Simulation summary

When neutral antisite indium on the scandium sublattice (site 1 of 2) in monoclinic Y2Sc2InN5 in Cm (30 atoms per supercell) is calculated with DFT (PBEsol), the average outward displacement of the defect's nearest neighbors is 0.073 angstrom and the largest displacement magnitude among host-lattice atoms is 0.094 angstrom. We ran DFT (PBEsol) on neutral antisite arsenic on the antimony sublattice (site 1 of 2) in trigonal In3AsSb2 in P3m1 (24 atoms per supercell) and found that its average outward displacement of the defect's nearest neighbors is -0.122 angstrom and its largest displacement magnitude among host-lattice atoms is 0.130 angstrom. We ran DFT (r2SCAN) on neutral antisite silicon on the carbon sublattice in cubic Si4GeC3 in P-43m (32 atoms per supercell) and found that its average outward displacement of the defect's nearest neighbors is 0.303 angstrom and its largest displacement magnitude among host-lattice atoms is 0.311 angstrom. When a neutral lutetium vacancy in rhombohedral LuScSbBi in R3m (28 atoms per supercell) is calculated with DFT (PBE), the average outward displacement of the defect's nearest neighbors is -0.064 angstrom and the largest displacement magnitude among host-lattice atoms is 0.105 angstrom. When neutral antisite calcium on the bismuth sublattice in rhombohedral CaAg4Bi2 in R-3m (28 atoms per supercell) is calculated with DFT (PBE), the average outward displacement of the defect's nearest neighbors is 0.071 angstrom and the largest displacement magnitude among host-lattice atoms is 0.581 angstrom. We ran PBE+D3(BJ) on a neutral sulfur vacancy (site 2 of 3) in trigonal HfSSe in P3m1 (36 atoms per supercell) and found that its average outward displacement of the defect's nearest neighbors is 0.061 angstrom and its largest displacement magnitude among host-lattice atoms is 0.062 angstrom. We ran DFT (PBE) on a neutral phosphorus vacancy (next to 1 Al and 3 In) in monoclinic ordered In0.4Ga0.4Al0.2P in Cm (30 atoms per supercell) and found that its average outward displacement of the defect's nearest neighbors is -0.287 angstrom and its largest displacement magnitude among host-lattice atoms is 0.537 angstrom. We ran DFT (PBE) on neutral antisite copper on the aluminum sublattice in trigonal AgCu2Al in P3m1 (36 atoms per supercell) and found that its average outward displacement of the defect's nearest neighbors is -0.021 angstrom and its largest displacement magnitude among host-lattice atoms is 0.049 angstrom. When a neutral Na vacancy in Na2SiO3 in Cmc21 (36-atom cell) is calculated with DFT (PBEsol), the average outward displacement of the defect's nearest neighbors is 0.148 angstrom and the largest displacement magnitude among host-lattice atoms is 0.233 angstrom. When a neutral rhodium vacancy in hexagonal Rh3Al in P63/mmc (24 atoms per supercell) is calculated with DFT (r2SCAN), the average outward displacement of the defect's nearest neighbors is -0.030 angstrom and the largest displacement magnitude among host-lattice atoms is 0.062 angstrom. When a neutral ruthenium vacancy in hexagonal MoRu in P-6m2 (36 atoms per supercell) is calculated with DFT (PBE), the average outward displacement of the defect's nearest neighbors is -0.005 angstrom and the largest displacement magnitude among host-lattice atoms is 0.051 angstrom. When a neutral sulfur vacancy (site 1 of 3) in trigonal ordered W0.5Mo0.5S1.5Te0.5 in P3m1 (24 atoms per supercell) is calculated with rev-vdW-DF2, the average outward displacement of the defect's nearest neighbors is -0.076 angstrom and the largest displacement magnitude among host-lattice atoms is 0.091 angstrom.